Crystal & Space group & System & Theory & Remark & Result \\
\hline
rhombohedral ZnSiPAs & R3m & (0001) biaxial strain, ε = -1% & PBEsol & - & total DOS at the Fermi energy 0.295 states/eV per atom; ⟨v$_{F}$⟩ 4.481 10⁵ m/s \\
hexagonal CuBa$_{2}$Te$_{3}$ & P$\bar{6}$ & - & PBE & - & total DOS at the Fermi energy 1.482 states/eV per atom \\
CoPdAuIn & F-43m & at 4 GPa & PBEsol & - & total DOS at the Fermi energy 1.433 states/eV per atom; ⟨v$_{F}$⟩ 2.036 10⁵ m/s; degree of spin polarisation around E$_{F}$ -75.34 %; highest spin magnetic moment among all atomic sites 1.578 Bohr magnetons \\
layered LiTiO2 & R-3m & - & PBEsol & - & total DOS at the Fermi energy 0.377 states/eV per atom \\
cubic RuSi$_{2}$ & Fm$\bar{3}$m & at the lattice parameters of NiSi$_{2}$ & r2SCAN & - & total DOS at the Fermi energy 0.658 states/eV per atom; ⟨v$_{F}$⟩ 6.043 10⁵ m/s \\
orthorhombic NiPtGeSi & Pmn2$_{1}$ & strained +0.75% in shear between [100] and [010] & PBEsol & - & total DOS at the Fermi energy 0.311 states/eV per atom; energy relative to the unstrained structure 0.212 meV atom⁻¹; τ$_{shear}$ 0.642 GPa \\
Ta2TiC2 & R-3m & - & WC & - & total DOS at the Fermi energy 0.230 states/eV per atom \\
tetragonal ordered Hf$_{0.25}$Zr$_{0.75}$N & P4/mmm & (001) biaxial strain, ε = +2.4% & LDA & - & total DOS at the Fermi energy 0.326 states/eV per atom \\
trigonal GaInAgCuO$_{4}$ & P3m1 & - & PBEsol & - & total DOS at the Fermi energy 0.048 states/eV per atom \\
Bi2SbSe3 & P-3m1 & - & rSCAN & doubtful & total DOS at the Fermi energy 0.469 states/eV per atom \\
rock-salt TiN & - & - & LDA & - & total DOS at the Fermi energy 0.391 states/eV per atom; ⟨v$_{F}$⟩ 7.571 10⁵ m/s \\
Cu5NiSn2 & Amm2 & at 5 GPa & PBEsol & - & total DOS at the Fermi energy 0.375 states/eV per atom \\
orthorhombic VTiPb$_{2}$O$_{6}$ & Pmm2 & - & PBE & - & total DOS at the Fermi energy 0.295 states/eV per atom \\
tetragonal Ge$_{2}$ZnH$_{6}$ & I4/mmm & - & WC & - & total DOS at the Fermi energy 0.125 states/eV per atom \\
zinc-blende Sn$_{0.5}$Ge$_{0.5}$ & - & P = 1.5 GPa & PBEsol & - & total DOS at the Fermi energy 0.028 states/eV per atom \\
orthorhombic InIr$_{4}$Fe$_{3}$ & Pmmm & - & LDA & - & total DOS at the Fermi energy 1.406 states/eV per atom; degree of spin polarisation around E$_{F}$ -24.94 %; highest spin magnetic moment among all atomic sites 2.903 Bohr magnetons \\
Co2ZrSi2 & I4/mmm & +3% biaxial strain in the (001) plane & r2SCAN & - & total DOS at the Fermi energy 0.639 states/eV per atom \\
rhombohedral ordered Sn$_{0.25}$Si$_{0.75}$ & R3m & at the lattice parameters of GeSi$_{3}$ & PW91 & - & total DOS at the Fermi energy 0.058 states/eV per atom \\
VWC2 & P-6m2 & +2.25% shear strain between [1-100] and [0001] & PBE & - & total DOS at the Fermi energy 0.532 states/eV per atom; ⟨v$_{F}$⟩ 4.716 10⁵ m/s \\
hexagonal CoRh & P$\bar{6}$m2 & (11$\bar{2}$0) biaxial strain, ε = +0.5% & PBEsol & - & total DOS at the Fermi energy 1.135 states/eV per atom; ⟨v$_{F}$⟩ 3.609 10⁵ m/s; degree of spin polarisation around E$_{F}$ -10.31 %; highest spin magnetic moment among all atomic sites 1.926 Bohr magnetons; energy relative to the unstrained structure 0.831 meV atom⁻¹; mean in-plane stress σ$_{∥}$ (positive = tensile) 2.398 GPa \\
rutile MoO2 & P42/mnm & - & LDA & - & total DOS at the Fermi energy 1.037 states/eV per atom; degree of spin polarisation around E$_{F}$ 39.03 %; highest spin magnetic moment among all atomic sites 1.005 Bohr magnetons \\
hexagonal GaTe & - & - & PBE+D3(BJ) & doubtful: the average over energy may be far from the value at the Fermi level itself, and can even change the other way & total DOS at the Fermi energy 0.010 states/eV per atom \\
trigonal NbTaVC$_{3}$ & P3m1 & - & PBEsol & - & total DOS at the Fermi energy 0.397 states/eV per atom \\
monoclinic Cd$_{3}$Pd$_{3}$Sb$_{2}$ & Pm & - & LDA & - & total DOS at the Fermi energy 0.379 states/eV per atom \\